Simulation summary

When H interstitial at the (111) coherent twin boundary in cubic platinum (Pt) (space group Fm-3m) is calculated with DFT (r2SCAN), the Bader charge of H at the lowest-energy site in the fault is -0.02 e, the shortest interatomic distance from H at its lowest-energy position in the fault is 1.736 Å, the Q_Bader(H), far from the fault is -0.06 e, the H nearest-neighbour distance far from the fault plane is 1.805 Å and the relaxation volume far from the fault is 4.0 Å³.
We ran r2SCAN + T-matrix on interstitial C in zinc-blende InP (space group F-43m) (charge +2) (remark: not checked against measurements; the defect's scattering is probably a little low; a charged defect's resonance can depend on the cell's size) and found that its lowest frequency of resonant phonon scattering, identified from phase shifts, sharp or broad is 1.2 THz.
When the aqueous-phase oxidation of GeH2(SiH3)-SiH3 (a model cluster for SiGe) with H2O2 at the Ge-Si bond (6 further explicit waters, etchant at 1 mol/L, an alternative to the lowest path found, one-step oxidation) is calculated with ωB97M-V/SMD//B3LYP-D4 (remark: this method missed its lab check; ωB97M-V's barriers for Ge and SiGe are far above those from measured etch rates), the Δ‡G at 25 °C (greatest increase from the reactants or any preceding local minimum) is 128.4 kJ/mol.
When Si–O scission by 2 HF(aq) in the Si(OSiH3)3-OSiH3 cluster representing SiO2 (3 further explicit waters, etchant at 1 mol/L, its parts already together, associative path) is calculated with PBE0-D3(BJ)/SMD//B3LYP-D4 (remark: this method missed its lab check; the change with temperature is unreliable), the per-bond log10 TST rate (rate in s⁻¹) for 1 M preassociated etchant at T = 80 °C is -0.2.
When the (Ge(Y) + N(O)) complex in bixbyite yttrium(III) oxide (in its lowest form at each charge) is calculated with hybrid DFT (HSE06) (remark: its two charges lie on unlike sites or axes; not checked against measurements), the (0/2-) CTL above the VBM is 4.16 eV, the pressure dependence of the (0/-2) level above EV, d(ET − EV)/dP is 64 meV/GPa and the pressure coefficient of EC − ε(0/-2) is -35 meV/GPa.
We ran ωB97X-D3(BJ) on the gas-phase abstraction by CH3 from Rh(EtCp)(CO)2 giving Rh(cyclo[C(CHCH3)CHCHCHCH])(CO)2 and CH4 and found that its net atomic charge of Rh in the first product by Hirshfeld partitioning is 0.21 e, its length of the newly formed C–H bond in the second product is 1.10 Å, its Mayer bond order between the newly bonded C and H atoms in the second product is 1.00 and its C Hirshfeld charge (product 2) is -0.17 e.
We ran r2SCAN+rVV10 on the etch step *OH + *OH → *O + H2O(g) (H2O forming from OH and a neighbouring OH; once the site has reacted with 2 HBr) on WO3(001) (monoclinic phase, bare surface) (1.08 nm² cell) and found that its Bader charge of the reacting W at the TS is 3.13 e and its Bader charge of the reacting H at the TS is 0.65 e.
When Mg on Hf's site next to Sn on Hf's site in monoclinic HfO2 (space group P21/c) (charge -1, spin 1/2, about C1 symmetry, nucleus: O with 2 Hf at 1.97 to 2.06 Å and 1 Mg at 2.01 Å, 2.77 Å from the atom with the most spin) is calculated with hybrid DFT (HSE06) (remark: this charge is never the stable one), the site-projected net spin of p character (PAW sphere) is 0.016 electrons.
We ran harmonic transition-state theory on optB88-vdW//rev-vdW-DF2 on the decomposition of the SiBr adsorbate to Br and Si adatoms on molybdenum (111) (remark: the same calculation in rev-vdW-DF2 missed its lab check on barriers; no saddle, as the path falls straight to the products; a reactant or product has no intact minimum) and found that its lg(k_rev/s⁻¹) at 300 °C, site-normalised, unit coverages is -0.5.
When Mo on Al's site in α-Al2O3 (space group R-3c) (charge 0, spin 3/2, about C3 symmetry, nucleus: Al with 6 O at 1.85 to 2.00 Å, 3.53 Å from the atom with the most spin, mean of 3 alike) is calculated with hybrid DFT (HSE06) (remark: the isotropic part lacks core polarization), the smallest-magnitude principal value of the ²⁷Al hyperfine tensor is 4.59 MHz, the aluminum-27 A-tensor principal value ranked second by magnitude is 4.67 MHz and the largest-magnitude principal value of the ²⁷Al hyperfine tensor is 6.75 MHz.
When As on N's site next to Mn on Ga's site in wurtzite GaN (space group P63mc) (charge 0, spin 2, about C3v symmetry, nucleus: As with 3 Ga at 2.30 Å and 1 Mn at 2.31 Å, part of the defect, 2.31 Å from the atom with the most spin) is calculated with PBEsol on HSE06 geometries, the CQ(⁷⁵As) is 86.5 MHz and the spin-up minus spin-down electron count in the atom's Voronoi cell is -0.092 electrons.
We ran hybrid DFT (HSE06) on the (As(Si) + B(C)) complex in 4H-silicon carbide (in its lowest form at each charge) (remark: not checked against measurements) and found that its change in defect formation energy at -1.5% volumetric strain under hydrostatic deformation, charge state 0 is 146 meV, its change in defect formation energy at +1.5% volumetric strain under hydrostatic deformation, charge state 0 is -144 meV, its change in defect formation energy at -2% biaxial strain in the (001) plane for charge state 0 is 352 meV, its change in defect formation energy at +2% biaxial strain in the (001) plane for charge state 0 is -336 meV, its E_form(ε = -1%) − E_form(ε = 0), uniaxial σ ∥ [100], q = 0, lowest-energy orientation is 67 meV and its E_form(ε = +1%) − E_form(ε = 0), uniaxial σ ∥ [100], q = 0, lowest-energy orientation is -71 meV.
When diffusion of the substitutional S–V_Al complex along the [1-10]-axis Σ3 (112) symmetric tilt grain boundary of RhAl (CsCl type) is calculated with DFT (r2SCAN) (remark: not checked against measurements), the defect segregation energy with respect to bulk RhAl (negative = bound) is -1.18 eV.
When cation-anion co-doped ZrO2 (Gd on 12.5% of metal sites, F on 6.25% of anion sites) in the antipolar orthorhombic Pbca phase (stress-free, one quasi-random Zr28Gd4O60F4 cell) is calculated with DFT (r2SCAN) (remark: not checked against measurements), the pseudocubic short-axis length is 5.108 Å, the pseudocubic lattice parameter bpc, with apc ≤ bpc ≤ cpc is 5.164 Å and the pseudocubic long-axis length is 5.305 Å.
When the (N(O) + Ti(Zr)) complex in baddeleyite (zirconium oxide) (in its lowest form at each charge) is calculated with hybrid DFT (HSE06) (remark: not checked against measurements), the relaxation volume in charge state +2 with the Fermi level at the valence band maximum is -2.7 Å³ and the Ω_rel for q = +2 with EF at the conduction-band minimum is -3.8 Å³.
We ran hybrid DFT (HSE06) on Sc on Al's site next to interstitial N in wurtzite AlN (space group P63mc) (charge +1, spin 1, about Cs symmetry, nucleus: N with 1 N at 1.26 Å, 2 Al at 1.91 Å and 1 Sc at 2.44 Å, part of the defect, 1.26 Å from the atom with the most spin) and found that its ¹⁴N isotropic hyperfine coupling constant is 8.59 MHz, its ¹⁴N dipolar HFCC A_dip (A∥ = A_iso + 2A_dip) is -9.79 MHz, its quadrupolar coupling constant CQ for nitrogen-14 is -1.37 MHz, its asymmetry parameter of the electric-field-gradient (EFG) tensor is 0.56, its spin-up minus spin-down electron count in the atom's Voronoi cell is 0.696 electrons and its site-projected net spin of s character (PAW sphere) is 0.014 electrons.
We ran transition-state theory with Eckart tunneling on PW6B95-D3(BJ)//ωB97X-D3(BJ) on the gas-phase protolysis Ru(C2H5)Cp(CO)2 + PH3 → Ru(PH2)Cp(CO)2 + C2H6 (remark: the same calculation in ωB97M-V missed its lab check on rates; part of the path wasn't followed, so the barrier may be higher) and found that its log10 k at 100 °C (high-pressure limit, k in cm³ molecule⁻¹ s⁻¹) is -40.1, its log10 k at 200 °C (high-pressure limit, k in cm³ molecule⁻¹ s⁻¹) is -34.5, its log10 k at 300 °C (high-pressure limit, k in cm³ molecule⁻¹ s⁻¹) is -30.8 and its log10 k at 400 °C (high-pressure limit, k in cm³ molecule⁻¹ s⁻¹) is -28.1.
We ran rev-vdW-DF2 on an ordered monolayer of the phosphonic acid C6H7O3P (R-PO(OH)2 → RPO3H* + ½ H2, R = phenyl) on clean Ta-terminated θ-TaN(0001) (3.84 molecules per nm², 2 per cell) (remark: this kind of calculation missed its lab check; such changes were mostly too negative; not every molecule is bonded to the surface; a ring has leant over, and binds through its carbons; a proton has passed between the heads, so the equation gives their average form) and found that its work function difference (coated minus uncoated) is -0.29 eV.
We ran rev-vdW-DF2 on F adlayer on the Rh(100) surface (1.16 nm² cell) and found that its adlayer formation energy per adsorbate at 17.2/nm², with gas-phase F2 as the reference state is -2.15 eV and its adlayer formation energy per adsorbate at 18.1/nm², with gas-phase F2 as the reference state is -2.02 eV.
When the band of the rock of CH3 bonded to C (mixed with the twist of CH2 bonded to C and Si; wag of CH2 bonded to C and Si; the higher in wavenumber of 2 such; one mode per cell) at the reacting site before the step O-H* + O-Si(nPr)Cl2* → (O)2Si(nPr)Cl* + HCl (earlier: Si(nPr)Cl3 binds at O-H and loses Cl as HCl) on a-SiO2 with 4.1 surface OH sites per nm² (1.5 nm² cell) is calculated with r2SCAN+rVV10 (remark: not checked against measurements; one small patch, and a learned potential made the glass), the IR intensity per cell with the field normal to the surface is 0.0 km/mol.
We ran harmonic transition-state theory on r2SCAN+rVV10//rev-vdW-DF2 on the reaction SiIN(C(CH3)(NCH(CH3)2))(CH(CH3)2)* → SiN(C(CH3)(NCH(CH3)2))(CH(CH3)2)* + I* on Ni/Si-terminated NiSi(010) (axes b < a < c) (remark: the same calculation in rev-vdW-DF2 missed its lab check on barriers) and found that its log10(kf/s⁻¹) at 200 °C is 11.6, its log10(kf/s⁻¹) at 300 °C is 11.8 and its log10(kf/s⁻¹) at 400 °C is 12.0.
When an O atom (bonded to C and Si, and to Cu of the surface; one of 2 alike) of intact adsorbed SiMe2(OMe)2 on bare Cu(111) (coverage 1.14 per nm²) is calculated with r2SCAN ΔSCF on r2SCAN+rVV10 geometries (remark: its lab check passed, but had no case like this; the hole is probably overscreened in this small cell), the EB(O 1s) (EF = 0, calibrated to one experimental line) is 532.84 eV.
We ran HSE06 on r2SCAN+rVV10 geometries on the polar Pca2₁ phase of ZrO2 with 6.25 cat.% In and compensating vacancies on 1.56% of O sites ((111) film at -2% biaxial strain, one quasi-random Zr30In2O63 cell, lowest unconstrained path found for polarization reversal in 32 formula units) and found that its calculated VBM–CBM gap (at the transition state) is 4.99 eV.
We ran ωB97M-V/SMD//B3LYP-D4 with 12 explicit outer waters on [Hg(C2H7NO)(H2O)3]²⁺ + C2H7NO = [Hg(C2H7NO)2]²⁺ + 3 H2O (aqueous) (ligand, in any protonation state: ethanolamine) (remark: this method missed its lab check; the method's mean absolute error on like measurements is 2.5 log units) and found that its log stability constant (log₁₀ K) at 25 °C is 8.8 and its standard Gibbs free energy of reaction at 25 °C is -50.0 kJ/mol.